First-principles data

* gas-phase reaction Hf(MeCp)(OiPr)3 → Hf(MeCp)(OH)(OiPr)2 + propene: ωB97M(2)//PBE0-D3(BJ) (remark: not checked against measurements) ΔH‡_298K for a single step 260.6 kJ mol⁻¹